Simulation summary

With ωB97X-D3(BJ), we obtain for the homogeneous gas reaction SnCl2 + SiCl2 → Sn(SiCl3)Cl (bond insertion) a Hirshfeld charge on the Sn in the product of 0.38 e and a Hirshfeld charge on the Si in the product of 0.19 e.